Calculated properties

Formula  System  Method  Remark  Result
amorphous 4:2:3 indium-gallium-zinc oxide  O atom (bonded to 1 In and 2 Ga; 2.62 Å from the defect) at an O vacancy with one H 2.2 Å away (charge -1; as H on metal; the missing O was bonded to 2 In and 2 Ga; the metals nearest to the vacant site are In at 1.5 Å, Zn at 1.7 Å, In at 2.3 Å, Ga at 2.8 Å and Ga at 3.7 Å)  LAK on r2SCAN geometries  such values missed their lab check; a learned potential made the glass; metals trap two of the electrons, and in HSE06 such forms are almost never as stable as charge +1; the sign means little, as η is near 1  quadrupole coupling C_Q of ¹⁷O -3.88 MHz
amorphous 3:1:1 indium-gallium-zinc oxide  O atom (bonded to 4 In at 2.08 to 2.36 Å), pristine structure from quench run 7  HSE06 on r2SCAN geometries  such values missed their lab check; a learned potential made the glass  quadrupole coupling C_Q of ¹⁷O -2.16 MHz
amorphous 2:1:2 indium-gallium-zinc oxide  O atom (bonded to 1 In, 1 Ga and 1 Zn; 3.14 Å from the defect) at interstitial H (charge -1; as H on metal; nearest metals In at 1.8 Å, In at 2.2 Å, Ga at 2.7 Å, Zn at 2.8 Å and Ga at 2.9 Å)  LAK on r2SCAN geometries  such values missed their lab check; a learned potential made the glass; usually not the lowest form at this charge  quadrupole coupling C_Q of ¹⁷O 3.84 MHz
amorphous In-Ga oxide (In:Ga = 1:5)  O atom (bonded to 3 Ga; 3.31 Å from the defect) at an O vacancy (charge 0; the missing O was bonded to 1 In and 2 Ga; nearest metals Ga at 1.4 Å, In at 1.7 Å, Ga at 2.6 Å, Ga at 3.5 Å and Ga at 3.5 Å)  HSE06 on r2SCAN geometries  such values missed their lab check; a learned potential made the glass; includes a lasting rearrangement of the glass  quadrupole coupling C_Q of ¹⁷O 5.28 MHz
amorphous InZnO_x (In/Zn = 1/1)  O atom (bonded to 2 In and 2 Zn; 2.47 Å from the defect) at interstitial H (charge -1; as H on metal; nearest metals Zn at 1.6 Å, In at 2.0 Å, In at 2.7 Å, Zn at 2.7 Å and Zn at 2.8 Å)  r2SCAN  such values missed their lab check; a learned potential made the glass; usually not the lowest form at this charge; includes a lasting rearrangement of the glass  quadrupole coupling C_Q of ¹⁷O -1.33 MHz; field-gradient asymmetry η 0.84
amorphous GaZnO_x (Ga/Zn = 5/1)  O atom (bonded to 3 Ga; 3.18 Å from the defect) at interstitial H (charge +1; as a hydroxyl; nearest metals Ga at 2.4 Å, Zn at 2.5 Å, Ga at 3.0 Å, Ga at 3.1 Å and Ga at 3.2 Å)  LAK on r2SCAN geometries  such values missed their lab check; a learned potential made the glass  quadrupole coupling C_Q of ¹⁷O 5.22 MHz
amorphous InZnO_x (In/Zn = 1/2)  O atom (bonded to 2 In and 2 Zn at 1.99 to 2.25 Å), pristine structure from quench run 6  HSE06 on r2SCAN geometries  such values missed their lab check; a learned potential made the glass  quadrupole coupling C_Q of ¹⁷O 2.29 MHz
amorphous 1:3:6 indium-gallium-zinc oxide  O atom (bonded to 1 Ga and 3 Zn; 3.64 Å from the defect) at interstitial H (charge -1; as a hydroxyl; nearest metals Ga at 2.3 Å, Zn at 2.3 Å, Zn at 2.6 Å, Zn at 2.7 Å and Zn at 2.8 Å)  r2SCAN  such values missed their lab check; a learned potential made the glass; metals trap two of the electrons, and in HSE06 such forms are almost never as stable as charge +1  quadrupole coupling C_Q of ¹⁷O 1.77 MHz; field-gradient asymmetry η 0.88
amorphous GaZnO_x (Ga/Zn = 1/2)  O atom (bonded to 1 Ga and 3 Zn; 2.79 Å from the defect) at interstitial H (charge -1; as a hydroxyl; nearest metals Zn at 2.3 Å, Zn at 2.4 Å, Zn at 2.4 Å, Zn at 2.7 Å and Ga at 2.9 Å)  r2SCAN  such values missed their lab check; a learned potential made the glass; it may ionize in a larger cell; metals trap two of the electrons, and in HSE06 such forms are almost never as stable as charge +1; includes a lasting rearrangement of the glass  quadrupole coupling C_Q of ¹⁷O -1.28 MHz; field-gradient asymmetry η 0.57
amorphous InGaZnO4 (cooled at 3 K/ps)  O atom (bonded to 2 Ga and 2 Zn; to 1 Ga and 2 Zn without the defect; 2.81 Å from the defect) at an O vacancy holding two H (charge +2; as one H on metal and a hydroxyl; the missing O was bonded to 2 In and 2 Zn; nearest metals In at 2.1 Å, In at 2.1 Å, Zn at 2.2 Å, Zn at 2.5 Å and Ga at 3.4 Å)  LAK on r2SCAN geometries  such values missed their lab check; a learned potential made the glass  quadrupole coupling C_Q of ¹⁷O 1.66 MHz
amorphous In-Ga oxide (In:Ga = 2:1)  O atom (bonded to 3 In; 2.75 Å from the defect) at an O vacancy (charge +2; the missing O was bonded to 4 In; nearest metals In at 2.2 Å, In at 2.3 Å, In at 2.3 Å, In at 2.5 Å and In at 3.6 Å)  HSE06 on r2SCAN geometries  such values missed their lab check; a learned potential made the glass  quadrupole coupling C_Q of ¹⁷O 4.48 MHz
amorphous In-Ga-Zn oxide (In:Ga:Zn = 1:1:4)  O atom (bonded to 1 In, 2 Ga and 1 Zn; to 1 In, 1 Ga and 1 Zn without the defect; 3.76 Å from the defect) at an O vacancy (charge +2; the missing O was bonded to 1 In, 1 Ga and 2 Zn; nearest metals Zn at 2.6 Å, In at 2.6 Å, Ga at 2.7 Å, Zn at 2.8 Å and Ga at 3.2 Å)  HSE06 on r2SCAN geometries  such values missed their lab check; a learned potential made the glass  quadrupole coupling C_Q of ¹⁷O -2.65 MHz
amorphous GaZnO_x (Ga/Zn = 1/1)  O atom (neighbours Ga at 1.88 Å (which has 4 O), Zn at 2.01 Å (4 O), Zn at 2.04 Å (4 O), Zn at 2.07 Å (4 O); 3.14 Å from the defect) at an O vacancy (charge +2; the missing O was bonded to 2 Ga and 1 Zn; nearest metals Ga at 3.0 Å, Zn at 3.0 Å, Ga at 3.0 Å, Ga at 3.0 Å and Ga at 3.7 Å)  r2SCAN  such values missed their lab check; a learned potential made the glass; includes a lasting rearrangement of the glass  quadrupole coupling C_Q of ¹⁷O 2.85 MHz; field-gradient asymmetry η 0.85
amorphous 3:2:1 indium-gallium-zinc oxide  O atom (bonded to 1 In and 2 Ga; to 1 In, 1 Ga and 1 Zn without the defect; 3.60 Å from the defect) at an O vacancy with one H 3.5 Å away (charge -1; as H on metal; the missing O was bonded to 1 Ga and 3 Zn; the metals nearest to the vacant site are Zn at 1.5 Å, Ga at 1.7 Å, Zn at 2.0 Å, In at 3.3 Å and Ga at 3.5 Å)  LAK on r2SCAN geometries  such values missed their lab check; a learned potential made the glass; metals trap two of the electrons, and in HSE06 such forms are almost never as stable as charge +1  quadrupole coupling C_Q of ¹⁷O 4.43 MHz
amorphous 1:1:2 indium-gallium-zinc oxide  O atom (bonded to 4 Zn at 1.92 to 2.06 Å), pristine structure from quench run 8  r2SCAN  such values missed their lab check; a learned potential made the glass  quadrupole coupling C_Q of ¹⁷O -2.47 MHz; field-gradient asymmetry η 0.80
amorphous InZnO_x (In/Zn = 5/1)  O atom (bonded to 4 In at 2.13 to 2.28 Å), pristine structure from quench run 3  HSE06 on r2SCAN geometries  such values missed their lab check; a learned potential made the glass  quadrupole coupling C_Q of ¹⁷O 3.77 MHz
amorphous 2:3:1 indium-gallium-zinc oxide  O atom (bonded to 1 In and 2 Ga at 1.83 to 2.16 Å), pristine structure from quench run 3  r2SCAN  such values missed their lab check; a learned potential made the glass  quadrupole coupling C_Q of ¹⁷O 4.79 MHz; field-gradient asymmetry η 0.38
amorphous In-Ga-Zn oxide (In:Ga:Zn = 1:3:2)  O atom (bonded to 2 In and 2 Zn at 1.95 to 2.14 Å), defect-free, quenched sample 6  HSE06 on r2SCAN geometries  such values missed their lab check; a learned potential made the glass  quadrupole coupling C_Q of ¹⁷O 1.12 MHz
amorphous InGaO_x (In/Ga = 1/2)  O atom (bonded to 2 In and 1 Ga; 3.79 Å from the defect) at interstitial H (charge -1; as a hydroxyl; nearest metals In at 2.5 Å, In at 2.5 Å, Ga at 2.5 Å, Ga at 2.6 Å and In at 2.6 Å)  LAK on r2SCAN geometries  such values missed their lab check; a learned potential made the glass; metals trap two of the electrons, and in HSE06 such forms are almost never as stable as charge +1  quadrupole coupling C_Q of ¹⁷O 4.66 MHz
amorphous 2:1:3 indium-gallium-zinc oxide  O atom (bonded to 1 In and 4 Zn; 3.70 Å from the defect) at interstitial H (charge +1; as a hydroxyl; nearest metals Zn at 2.4 Å, Zn at 2.5 Å, Zn at 2.6 Å, Ga at 2.9 Å and Zn at 3.2 Å)  r2SCAN  such values missed their lab check; a learned potential made the glass; includes a lasting rearrangement of the glass; the sign means little, as η is near 1  quadrupole coupling C_Q of ¹⁷O 1.12 MHz; field-gradient asymmetry η 0.91
amorphous GaZnO_x (Ga/Zn = 1/5)  O atom (bonded to 4 Zn; 3.60 Å from the defect) at interstitial H (charge -1; as H on metal; nearest metals Zn at 1.6 Å, Ga at 1.7 Å, Ga at 3.1 Å, Zn at 3.2 Å and Zn at 3.4 Å)  HSE06 on r2SCAN geometries  such values missed their lab check; a learned potential made the glass; usually not the lowest form at this charge  quadrupole coupling C_Q of ¹⁷O -2.40 MHz
amorphous 5:1:6 indium-gallium-zinc oxide  O atom (bonded to 2 In and 2 Zn at 1.97 to 2.19 Å), pristine structure from quench run 6  HSE06 on r2SCAN geometries  such values missed their lab check; a learned potential made the glass; the sign means little, as η is near 1  quadrupole coupling C_Q of ¹⁷O -2.69 MHz
amorphous GaZnO_x (Ga/Zn = 2/1)  O atom (bonded to 2 Ga and 1 Zn; 2.78 Å from the defect) at an O vacancy holding one H (charge +1; as H on metal; the missing O was bonded to 3 Ga; nearest metals Ga at 1.8 Å, Ga at 1.9 Å, Ga at 2.9 Å, Ga at 3.5 Å and Zn at 3.5 Å)  LAK on r2SCAN geometries  such values missed their lab check; a learned potential made the glass  quadrupole coupling C_Q of ¹⁷O 4.68 MHz
amorphous 1:4:1 indium-gallium-zinc oxide  O atom (bonded to 2 In and 1 Ga; 3.35 Å from the defect) at an O vacancy holding one H (charge -1; as H on metal; the missing O was bonded to 3 Ga; nearest metals Ga at 1.6 Å, Ga at 1.7 Å, Ga at 2.1 Å, Ga at 3.4 Å and Ga at 3.5 Å)  HSE06 on r2SCAN geometries  such values missed their lab check; a learned potential made the glass; metals trap two of the electrons, and in HSE06 such forms are almost never as stable as charge +1  quadrupole coupling C_Q of ¹⁷O 5.03 MHz
amorphous In-Ga-Zn oxide (In:Ga:Zn = 1:2:1)  O atom (bonded to 2 Ga and 1 Zn; 2.64 Å from the defect) at an O vacancy holding one H (charge -1; as H on metal; the missing O was bonded to 1 In and 2 Ga; nearest metals Ga at 1.9 Å, Ga at 1.9 Å, Zn at 3.0 Å, Ga at 3.1 Å and Ga at 3.2 Å)  LAK on r2SCAN geometries  such values missed their lab check; a learned potential made the glass; it may ionize in a larger cell; metals trap two of the electrons, and in HSE06 such forms are almost never as stable as charge +1; includes a lasting rearrangement of the glass  quadrupole coupling C_Q of ¹⁷O 4.97 MHz
amorphous InZnO_x (In/Zn = 2/1)  O atom (of a hydroxyl; neighbours Zn at 1.96 Å (which has 4 O), Zn at 1.97 Å (4 O), In at 2.46 Å (5 O); H at 0.973 Å; 0.97 Å from the defect) at interstitial H (charge -1; as a hydroxyl; nearest metals Zn at 2.3 Å, Zn at 2.4 Å, Zn at 2.7 Å, In at 2.7 Å and In at 3.0 Å)  r2SCAN  such values missed their lab check; a learned potential made the glass; it may ionize in a larger cell; metals trap two of the electrons, and in HSE06 such forms are almost never as stable as charge +1  quadrupole coupling C_Q of ¹⁷O -6.19 MHz; field-gradient asymmetry η 0.26
amorphous 3:1:2 indium-gallium-zinc oxide  O atom (bonded to 1 In, 1 Ga and 2 Zn; 2.94 Å from the defect) at interstitial H (charge +1; as a hydroxyl; nearest metals In at 2.5 Å, Ga at 2.5 Å, In at 2.6 Å, In at 2.7 Å and Zn at 2.8 Å)  LAK on r2SCAN geometries  such values missed their lab check; a learned potential made the glass  quadrupole coupling C_Q of ¹⁷O -2.93 MHz
amorphous InZnO_x (In/Zn = 1/5)  O atom (bonded to 4 Zn; 2.94 Å from the defect) at an O vacancy holding one H (charge +1; as H on metal; the missing O was bonded to 4 Zn; nearest metals Zn at 1.9 Å, Zn at 2.0 Å, Zn at 2.2 Å, Zn at 2.3 Å and Zn at 2.7 Å)  r2SCAN  such values missed their lab check; a learned potential made the glass  quadrupole coupling C_Q of ¹⁷O 2.69 MHz; field-gradient asymmetry η 0.72
amorphous 10:1:1 indium-gallium-zinc oxide  O atom (bonded to 3 In; to 4 In without the defect; 2.97 Å from the defect) at interstitial H (charge +1; as a hydroxyl; nearest metals In at 2.6 Å, In at 2.6 Å, Zn at 2.7 Å, In at 2.8 Å and In at 3.3 Å)  r2SCAN  such values missed their lab check; a learned potential made the glass  quadrupole coupling C_Q of ¹⁷O 4.88 MHz; field-gradient asymmetry η 0.17
amorphous InZnO_x (In/Zn = 1/3)  O atom (bonded to 1 In and 3 Zn; 3.39 Å from the defect) at interstitial H (charge -1; as a hydroxyl; nearest metals Zn at 2.4 Å, Zn at 2.4 Å, Zn at 2.7 Å, Zn at 2.8 Å and Zn at 2.9 Å)  r2SCAN  such values missed their lab check; a learned potential made the glass; it may ionize in a larger cell; metals trap two of the electrons, and in HSE06 such forms are almost never as stable as charge +1; includes a lasting rearrangement of the glass  quadrupole coupling C_Q of ¹⁷O -2.15 MHz; field-gradient asymmetry η 0.89
amorphous In-Ga oxide (In:Ga = 1:1)  O atom (bonded to 3 In and 1 Ga; 3.02 Å from the defect) at an O vacancy holding one H (charge -1; as H on metal; the missing O was bonded to 1 In and 3 Ga; nearest metals In at 1.5 Å, Ga at 1.7 Å, Ga at 2.1 Å, Ga at 2.7 Å and Ga at 3.0 Å)  LAK on r2SCAN geometries  such values missed their lab check; a learned potential made the glass; metals trap two of the electrons, and in HSE06 such forms are almost never as stable as charge +1; includes a lasting rearrangement of the glass  quadrupole coupling C_Q of ¹⁷O 4.32 MHz
amorphous InGaO_x (In/Ga = 3/1)  O atom (bonded to 1 In and 2 Ga at 1.82 to 2.14 Å), pristine structure from quench run 5  HSE06 on r2SCAN geometries  such values missed their lab check; a learned potential made the glass  quadrupole coupling C_Q of ¹⁷O 5.89 MHz